1. (H₃O)SbF₆ (I2₁3): HSE06 hybrid DFT theoretical band gap 7.45 eV